Computed values

SCAN run on K2BaIrO4 (I-4m2, no. 119) finished: net magnetic moment = 0.00 μB/atom
PBEsol+SOC run on Mn2Ge (P63/mmc, no. 194), spins ferromagnetic finished: net magnetic moment = 1.35 μB/atom
PBEsol+SOC run on V2TiMoS8 (Pmm2, no. 25) finished: net magnetic moment = 0.09 μB/atom
DFT-r2SCAN run on VZnCd2Pb3 (C2/m, no. 12), on the lattice of VZnCd2Ga3 finished: net magnetic moment = 0.30 μB/atom
DFT-r2SCAN run on Ti5Al3 (I4/mcm, no. 140), on the lattice of Zr5Al3 finished: net magnetic moment = 0.55 μB/atom
DFT-PBEsol run on MnAuZn6 (P4/mmm, no. 123), spins alternating (110) planes finished: net magnetic moment = 0.00 μB/atom
PBEsol+SOC run on cubic Laves phase YCo2 (Fd-3m, no. 227) finished: net magnetic moment = 0.55 μB/atom; vs expt.: YCo2 (amorphous): saturation moment per atom 1.07 μB (per Co atom, extrapolated to 0 K)
DFT-r2SCAN run on Co6Al (R-3) finished: net magnetic moment = 1.57 μB/atom
DFT-r2SCAN run on MgTaCo2 (Fm-3m, no. 225), on the lattice of MgTaIr2 finished: net magnetic moment = 0.26 μB/atom
DFT (LDA) run on γ′-Ni3Al (Pm-3m) finished: net magnetic moment = 0.09 μB/atom; vs expt.: saturation moment per atom 0.0575 μB (L12)
DFT-PBEsol run on ScCr2Si2 (I4/mmm, no. 139) (remark: not the ground state; doubtful) finished: net magnetic moment = 0.16 μB/atom
DFT-r2SCAN run on Co6AgCu (C2/m, no. 12) finished: net magnetic moment = 1.41 μB/atom
DFT-r2SCAN run on PtCuF4 (Immm), +3% uniaxial strain along [100], other dimensions held finished: net magnetic moment = 0.11 μB/atom
DFT-HSE06 run on LaMnAl6 (P4/mmm, no. 123), spins alternating (001) planes finished: net magnetic moment = 0.00 μB/atom
DFT (LDA) run on Ni6CuAu (P2/m, no. 10) finished: net magnetic moment = 0.37 μB/atom
revTPSS run on FeNi2Co9N3 (P-3m1, no. 164) finished: net magnetic moment = 1.19 μB/atom
AM05 run on TiAu2 (I4/mmm, no. 139), -0.75% biaxial strain in the (110) plane (remark: doubtful: the smearing may have much effect on the result) finished: net magnetic moment = 0.05 μB/atom
DFT-r2SCAN run on NiTiO3 (R-3, no. 148), R-3 order with 62% unlike pairs (remark: not the ground state) finished: net magnetic moment = 0.40 μB/atom
WC run on Fe4Ir2GaGe (P-4m2) finished: net magnetic moment = 1.23 μB/atom
v2-sregTM run on FeIr2Rh (I-4m2) finished: net magnetic moment = 0.80 μB/atom
LDA (VWN) run on NaCl-type NpTe finished: net magnetic moment = 2.21 μB/atom
DFT-r2SCAN run on Zn2V3MnO8 (R-3m, no. 166) finished: net magnetic moment = 0.71 μB/atom
DFT-PBEsol run on Ni2P2O7 (C2/m) finished: net magnetic moment = 0.36 μB/atom
DFT (LDA) run on FePt2Ni (P4/mmm) finished: net magnetic moment = 1.14 μB/atom